First-principles data

yttrium gallium iodide YGaI (P-3m1, no. 164) by rev-vdW-DF2 => E_f -1.09 eV/atom
12R-Ba4ZrRu3O12 by DFT (r2SCAN) => E_f -2.45 eV/atom
BaSi2O5 (100) (Pnma, no. 62) by DFT (r2SCAN) => surface formation energy 0.53 J m-2
La2Pd2Al intermetallic (C2/c, no. 15) by DFT (r2SCAN) => magnetization M 0.00 Bohr magnetons per atom